clean β2(2×4) reconstruction of GaAs(001), neutral P atom on As's site, periodic surface cell, 2.55 nm² by RPBE//r2SCAN+rVV10 (remark: r2SCAN+rVV10 missed its lab check) -> segregation energy from the seventh atomic layer to the top atomic layer (negative if favourable) 0.33 eV, segregation energy from the seventh atomic layer to the third atomic layer (a fourfold site) (negative if favourable) -0.06 eV, segregation energy from the seventh atomic layer to the third atomic layer (a threefold site next to one anion) (negative if favourable) 0.31 eV, segregation energy from the seventh atomic layer to the fifth atomic layer (negative if favourable) -0.03 eV
hydroxylated (0001) face of hexagonal-phase La2O3 in a rearranged configuration with OH, after exchanging 2.5 OH per square nanometer for fluorine, removal of one surface atom as LaF3(g), 1.20 nm^2 surface supercell by RPBE//r2SCAN+rVV10 (remark: not checked against measurements; an upper bound) -> ΔE_rem (minimum over sites found, any ligands supplied by the surface) 3.54 eV
reaction H2* → 2 H* on Si-terminated C54-TiSi2(111) by optB88-vdW//rev-vdW-DF2 (remark: not checked against measurements) -> surface reaction energy ΔE, each adsorbate in its own cell -0.43 eV
SF4 adsorbed on amorphous HfO2 with 6.7 OH per nm², coverage 0.84 per nm², intact by r2SCAN+rVV10 (remark: one small patch, and a learned potential made the glass) -> surface deformation energy 0.27 eV, deformation energy of the adsorbate 0.31 eV, ΔE_int of the deformed adsorbate and slab -1.64 eV, nonlocal dispersion contribution to the adsorption energy -0.44 eV, ΔZPE_ads 0.02 eV, maximum harmonic frequency of the adsorbate 809 1/cm
an isolated pair of neutral Ga and Ag atoms, lowest electronic state found, classical scattering by the repulsive part of the potential, Ga striking Ag at rest, by laboratory energy by scalar-relativistic r2SCAN (remark: not checked against measurements) -> nuclear stopping power per unit atomic number density at 165 eV 345 eV Å², nuclear stopping power per unit atomic number density at 494 eV 664 eV Å², nuclear stopping power per unit atomic number density at 1646 eV 1190 eV Å², nuclear stopping power per unit atomic number density at 4939 eV 1920 eV Å²
(0001) surface of 4H-SiC with H adsorbed on the remaining sites, reaction CH3* + H* → CH2* + H2(g) (elimination from an adsorbed fragment; the group's H leaves with the other site's H, and its C atom bonds to that site) at two neighbouring top atoms (Si-CH3 and Si-H), slab area 0.98 nm² per cell by HSE06-D3(BJ)//r2SCAN+rVV10 with a ωB97M-V cluster correction (remark: not checked against measurements) -> energy of reaction including desorption of the gaseous product 2.77 eV, reaction energy (to the adsorbed products, before desorption) 2.71 eV, desorption energy of the gas-phase product 0.06 eV
IrO(chd) adsorbed on Ir(211), chd: 1,3-cyclohexadiene by rev-vdW-DF2 -> shortest Ir-Ir bond length at the adsorbate/surface interface 2.60 Å, shortest adsorbate-to-substrate C–Ir bond distance 2.15 Å, shortest adsorbate-to-substrate O–Ir bond distance 2.03 Å, longest C-C bond length in the adsorbate 1.53 Å, Ir–C bond distance in the adsorbate 2.17 Å, Ir–O bond distance in the adsorbate 1.90 Å
α-quartz silica in P3221, nearest-neighbor Al_Si–F_O pair, charge -1, spin 1/2, about C1 symmetry, nucleus: O with 2 Si at 1.60 to 1.63 Å, 1.63 Å from the atom with the most spin by DD-PBE0 on HSE06 geometries (remark: this charge is never the stable one) -> ¹⁷O isotropic hyperfine coupling constant -41.1 MHz, ¹⁷O anisotropic hfi parameter (A∥ − a)/2 -5.06 MHz, e²qQ/h for ¹⁷O -5.57 MHz, ∫(ρ↑ − ρ↓) dV over the atom's Voronoi cell 0.032 electrons
the gas-phase dissociative ionization e⁻ + Si(tBu)F3 → Si(tBu)F2 + F⁺ + 2 e⁻ by B2GP-PLYP-D3(BJ)//ωB97X-D3(BJ) (remark: not checked against measurements) -> thermochemical reaction threshold ΔE(0 K) 24.31 eV
gas-phase ion-pair formation e⁻ + BuPO3H2 → CH3CHCH2CH2P(O)(OH)2⁺ (rearranged) + H⁻ + e⁻, parent molecule: butylphosphonic acid by ωB97M-V//ωB97X-D3(BJ) (remark: not checked against measurements) -> thermochemical reaction threshold ΔE(0 K) 8.93 eV
molybdenum disilicide (MoSi2) in I4/mmm, randomly placed Si atoms on Mo sites, defect-to-lattice-site ratio 3.2:100, corresponding to 10% of the molybdenum positions by PBEsol -> atomic RMSD from ideal lattice sites 0.10 Å, largest principal strain against the perfect crystal at equal volume (in any cell, uncertain by up to 2 points) 0.6 %
bare Cu(111), RuO4 adsorbed on a full inhibitor layer of butanoic acid (bound by nPrCOOH → C4H7O2* + ½ H2; 6.1 per nm²), less one molecule per cell,, 1.48 nm² cell by r2SCAN+rVV10 (remark: it binds more strongly between the inhibitors; the adsorbed precursor is ionized, so this holds only at about one per cell) -> shortest distance from the molecule's O to an inhibitor's H 2.39 Å, height of the precursor Ru atom above the topmost heavy atom of the undisturbed layer -0.7 Å, adsorbate net charge from Bader analysis -0.59 e
beta-gallium oxide, vacancy on O's site, defect of charge +2 on the 3-coordinated O site shared by two Ga octahedra, phonon scattering by electrons and holes omitted, orientational average by r2SCAN + T-matrix and Boltzmann transport (remark: this method missed its lab check on dopants that give free carriers; the defect's scattering is probably a little low; a lower structure may have been missed; this charge state may not be the stable one) -> lattice thermal conductivity at 300 K for a defect concentration of 1 × 10¹⁷ cm⁻³ 18.7 W/m·K, phononic thermal conductivity at 300 K with 1 × 10¹⁸ defects per cubic centimeter 18.6 W/m·K, κ_ph (T = 300 K, n_def = 1 × 10¹⁹ cm⁻³) 17.6 W/m·K, lattice thermal conductivity at 300 K for a defect concentration of 1 × 10²⁰ cm⁻³ 12.8 W/m·K, lattice thermal conductivity κ_L (300 K, 1e21 defects/cm³) 5.94 W/m·K
amorphous InGaZnO4, In atom (bonded to 5 O at 2.04 to 2.17 Å), melt-quench model no. 1, without defects by r2SCAN with semicore states (remark: such values missed their lab check, which had only other elements; a learned potential made the glass) -> indium-115 quadrupolar coupling C_Q -177 MHz
reaction Ni(Me-amd)2(g) + 2 SiH3N(CH3)2(g) → NiSi2(s) + 2 HMe-amd(g) + 2 CH3NCH2(g) + 3 H2(g), HMe-amd: N,N'-dimethylacetamidine, Me-amd: N,N'-dimethylacetamidinate by ωB97M(2) with measured sublimation enthalpies and rev-vdW-DF2's formation energy of the solid (remark: the same calculation in ωB97M-V missed its lab check) -> reaction enthalpy at 298 K 0.84 eV
the reaction NbH3Cp2* → NbH2Cp2* + H* on Si-terminated NbSi2(10-12) precovered with 4.9 I per nm², 2.05 nm² cell by rev-vdW-DF2 (remark: this method missed its lab check on clean surfaces' barriers; the surface itself rearranges; the barrier may be far too high, as the path may not begin at the reactant's lowest pose; the layer rearranges into a higher form than its reference, and a lower one may exist) -> energy barrier for the surface reaction from the adsorbed initial state 1.87 eV
gas-phase reaction Hf(CH3O)(MeCp)2(CH3) + SiH3OH → Hf(OSiH3)(CH3O)(MeCp)2 + CH4, second reactant: a molecular model of a lone silanol, in its smallest model; surface modeled: silica by transition-state theory with Eckart tunneling on PW6B95-D3(BJ)//ωB97X-D3(BJ) (remark: not checked against measurements) -> log10 of the bimolecular rate constant in cm³/(molecule·s) at 100 °C (high-pressure limit) -19.6, log10 of the bimolecular rate constant in cm³/(molecule·s) at 200 °C (high-pressure limit) -19.0, log10 of the bimolecular rate constant in cm³/(molecule·s) at 300 °C (high-pressure limit) -18.6, log10 of the bimolecular rate constant in cm³/(molecule·s) at 400 °C (high-pressure limit) -18.3
epsilon-cobalt monosilicide, Ni_Co center by PBEsol (remark: not checked against measurements) -> relaxation volume 0.6 Å³, strain derivative of the formation energy under tensile biaxial strain in the (001) plane -11 meV/%, dE_f/dε (uniaxial stress ∥ [100], tensile ε > 0) -4 meV/%
amorphous Ga-Zn oxide (Ga:Zn = 1:2), O atom (bonded to 3 Zn at 1.87 to 1.91 Å), defect-free, quenched sample 1 by HSE06 on r2SCAN geometries (remark: such values missed their lab check; a learned potential made the glass) -> ¹⁷O quadrupole coupling C_Q (eQV_zz/h) 5.21 MHz
atomic O adsorbed on bare Ti(0001), coverage 0.84 per nm² by r2SCAN+rVV10 (remark: the slab's magnetism is unchecked; the slab's magnetism is probably much exaggerated) -> surface deformation energy 0.12 eV, ΔE_int of the deformed adsorbate and slab -9.01 eV, nonlocal dispersion contribution to the adsorption energy -0.09 eV, ΔZPE_ads 0.08 eV, maximum harmonic frequency of the adsorbate 549 1/cm
gaseous InMe(Me-amd), name: (N,N'-dimethylacetamidinato)(methyl)indium by ωB97X-D3(BJ) -> zero-point energy 4.536 eV
reaction CoCp(CO)* → Co(Cp)* + CO* on Al/Co-terminated CoAl(110) by harmonic transition-state theory on RPBE//rev-vdW-DF2 -> base-10 logarithm of the forward reaction rate constant in s⁻¹ at 200 °C 13.0, base-10 logarithm of the forward reaction rate constant in s⁻¹ at 300 °C 13.1, base-10 logarithm of the forward reaction rate constant in s⁻¹ at 400 °C 13.1
C in place of one Mo atom 0.6 Å below the Si-terminated Mo3Si(110) surface, C relaxes off the site by r2SCAN+rVV10 on rescaled rev-vdW-DF2 geometries (remark: the same calculation in rev-vdW-DF2 missed its lab check on pure metals) -> substitutional incorporation energy (C supplied by gaseous CH4 minus 2 H2, displaced Mo going to crystalline Mo) 4.40 eV, segregation energy relative to the equivalent site 4.1 Å below the surface (negative if this site is favored) -0.13 eV
MgO in Fm-3m, interstitial Ga, in the lowest form on its migration path by PBEsol (remark: a rival form or path lies close; not checked against measurements) -> lowest eigenvalue of the elastic dipole tensor in charge state +1, with the Fermi level at the VBM (positive for lattice expansion) 25.5 eV, intermediate principal value of the elastic dipole tensor (positive = expansive) for charge state +1, Fermi level at the VBM 25.5 eV, maximum eigenvalue of the elastic dipole tensor P_ij for q = +1 and E_F = E_VBM (positive = expansive) 37.2 eV